Sr3HfMn2O9 (P4mm, tetragonal), -0.75% (001) biaxial strain | r2SCAN | volume per atom: 11.9 A^3/atom
InGa3Se2S2 (P3m1), +2% uniaxial strain along [11-20], other dimensions held | PBE+D3(BJ) | calculated Eg: 0.69 eV
RuGe2 (Fm-3m, cubic) | PET-OMat-S (machine-learned potential) (remark: without LO-TO splitting) | top zone-centre optical mode: 172 cm-1
weberite-type Na2NiAlF7 | SevenNet-0 (machine-learned potential) | volume per atom: 12.2 A^3/atom
Ti2VMoN2 (Imm2), -1% uniaxial strain along [010] | r2SCAN | calculated Eg: 0.00 eV
BaPbN2C2S2Cl2 (Pm, monoclinic), -1.6% uniaxial strain parallel to [010] | WC (remark: doubtful) | directionally averaged hole effective mass (harmonic mean): 0.929 m_0
Tl2Ge2Br3I3 (Pmmm, orthorhombic), external pressure of 1.5 GPa | PBE | volume per atom: 35.3 A^3/atom
fluorite-type cobalt disilicide, external pressure of 6 GPa | SCAN | lowest zone-center optical phonon frequency (negative if imaginary): 347.8 cm-1
Heusler ZrCu2Al (Fm-3m, cubic) | PBE | ΔHf: -0.37 eV per atom
CuSbBr4 (P2/m) | r2SCAN | calculated minimum direct band gap: 1.090 eV
W2MoSi6 (C222, orthorhombic), external pressure of 16 GPa | WC | calculated Eg: 0.00 eV
Ta3TiSi4 (Pm-3m) | PET-OMat-S (machine-learned potential) | lowest zone-center optical phonon frequency (negative if imaginary): -86.57 cm-1
Ag3Sn (P-6m2, hexagonal), external pressure of 5 GPa | LDA | a-axis lattice constant: 2.959 Å | lattice parameter c: 9.132 Å | calculated density: 10.61 g/cm3 | mean nearest-neighbour distance: 2.812 Å | shortest bond length from Sn to its first coordination sphere: 2.931 Å | longest Sn bond length in the first coordination shell: 2.959 Å [lab value: Ag3Sn (Cu3Ti type (oP8), Pmmn) at ambient pressure: density 9.93 g/cm³]
SiMo (Pm-3m, cubic) | PET-OMat-S (machine-learned potential) | ΔHf: -0.10 eV per atom
SnSTe, 2D sheet | HSE06+D3(BJ) (remark: doubtful: this k-mesh is coarse for a metal) | work function φ: 5.08 eV
NdFeSn4 (I4/mcm, tetragonal) | PBE | a-axis lattice constant: 6.593 Å | lattice parameter c: 13.77 Å
In4P2AsSb (Pmm2), +1.5% uniaxial strain along [010] | PBE | volume per atom: 29.8 A^3/atom
lithium indium telluride (R3m, rhombohedral) | PBE (remark: doubtful) | Hill shear modulus: 8.89 GPa | E_VRH: 23.37 GPa | C11: 41.19 GPa | C12: 21.58 GPa | C13: 10.12 GPa | C33: 29.81 GPa
ZnLa2O4 (I4/mmm) | PBEsol | lowest zone-center optical phonon frequency (negative if imaginary): -35.41 cm-1 | ⟨ε∞⟩: 5.246 | orientationally averaged refractive index in the long-wavelength limit: 2.290 | birefringence (ne − no): 0.150
HfO2, sheet | r2SCAN | ionization potential: 8.26 eV
MnLi3 (P4/mmm, tetragonal) | PET-OMat-S (machine-learned potential) | ΔHf: 0.27 eV per atom
body-centered cubic tantalum metal, +3% (110) biaxial strain | PBEsol | N(E) within ~0.2 eV of EF: 1.421 states/eV per atom | average vF: 5.642 10⁵ m/s | mean in-plane normal stress in the tension-positive convention: 7.404 GPa
mercuric telluride (F-43m, cubic), +1.6% uniaxial strain parallel to [110] | PBE | calculated Eg: 0.00 eV [lab value: unstrained HgTe (zincblende, F-43m): band gap 0.0 eV (298 K, zero-gap, direct)]
gallium(III) nitride (P63/mmc, hexagonal) | HSE06@PBE | calculated Eg: 2.18 eV [lab value: GaN (P63mc): band gap 3.39 eV (300 K)]